Calculated properties

According to PBEsol on HSE06 geometries, an N vacancy (charge +1; 3.7 Å into the amorphous Si3N4 from the interface at the Ga face (0001) of GaN; nearest its centre are Si at 1.5 Å, Si at 2.1 Å and N at 2.1 Å) in a stack of Si$_{3}$N$_{4}$/GaN (polar faces) (remark: atoms' shifts narrowly missed their lab check; one small model of the interface; includes a wider rearrangement of the stack) has an initial-state N 1s binding-energy shift caused by the defect (one atom 3.5 Å from the defect's centre, the higher in value of 2 sorts there) of 0.06 eV, an initial-state N 1s binding-energy shift caused by the defect (one atom 3.6 Å from the defect's centre) of 0.01 eV and an initial-state Si 2p binding-energy shift caused by the defect (one atom 3.6 Å from the defect's centre) of 0.81 eV.
According to PBEsol on r²SCAN geometries, interstitial F (1.8 Å into the amorphous HfO2 from the electrode's outer plane; nearest its centre are F at 0.0 Å, Ti at 2.0 Å and Hf at 2.1 Å) in a stack of amorphous HfO$_{2}$/amorphous SiO$_{2}$ stack sandwiched between TiN(001) electrodes with 1.7 additional oxygen atoms/nm² (remark: atoms' shifts narrowly missed their lab check; one small model of the interface; includes a wider rearrangement of the stack) has an initial-state N 1s binding-energy shift caused by the defect (one atom 2.9 Å from the defect's centre) of -0.01 eV, an initial-state O 1s binding-energy shift caused by the defect (one atom 3.0 Å from the defect's centre) of 0.00 eV, an initial-state N 1s binding-energy shift caused by the defect (one atom 3.1 Å from the defect's centre) of -0.23 eV, an initial-state Hf 4f binding-energy shift caused by the defect (one atom 3.1 Å from the defect's centre) of -0.36 eV, an initial-state O 1s binding-energy shift caused by the defect (mean over 2 atoms 3.2 Å from the defect's centre) of -0.16 eV and an initial-state Ti 2p binding-energy shift caused by the defect (one atom 3.2 Å from the defect's centre) of 0.07 eV.
According to PBEsol on r²SCAN geometries, interstitial O (2.3 Å into the electrode from the electrode's outer plane; nearest its centre are O at 0.0 Å, Ti at 2.1 Å and Ti at 2.1 Å) in a stack of m-HfO$_{2}$(010) with TiN(001) top and bottom electrodes and 3.7 additional O atoms per nm² (remark: atoms' shifts narrowly missed their lab check; one small model of the interface; includes a wider rearrangement of the stack; atoms move off their sites) has an initial-state N 1s binding-energy shift caused by the defect (mean over 3 atoms 2.8 Å from the defect's centre) of 0.01 eV, an initial-state Ti 2p binding-energy shift caused by the defect (one atom 2.8 Å from the defect's centre) of -0.55 eV, an initial-state N 1s binding-energy shift caused by the defect (mean over 2 atoms 2.9 Å from the defect's centre) of -0.05 eV, an initial-state N 1s binding-energy shift caused by the defect (mean over 2 atoms 3.0 Å from the defect's centre, the lower in value of 2 sorts there) of -0.10 eV, an initial-state N 1s binding-energy shift caused by the defect (one atom 3.0 Å from the defect's centre, the higher in value of 2 sorts there) of 0.07 eV and an initial-state N 1s binding-energy shift caused by the defect (one atom 3.1 Å from the defect's centre) of -0.12 eV.
At the PBEsol on HSE06 geometries level, interstitial H (charge +1; 2.4 Å into the amorphous SiO2 from the interface at the N face (000-1) of GaN; nearest its centre are H at 0.0 Å, O at 1.0 Å and O at 1.4 Å) in a stack of SiO$_{2}$/GaN (polar faces) (remark: atoms' shifts narrowly missed their lab check; one small model of the interface) shows an initial-state N 1s binding-energy shift caused by the defect (one atom 3.5 Å from the defect's centre) of 0.68 eV, an initial-state N 1s binding-energy shift caused by the defect (one atom 3.6 Å from the defect's centre) of 0.67 eV, an initial-state Ga 2p binding-energy shift caused by the defect (one atom 3.6 Å from the defect's centre) of 0.59 eV and an initial-state O 1s binding-energy shift caused by the defect (one atom 3.6 Å from the defect's centre) of 0.59 eV.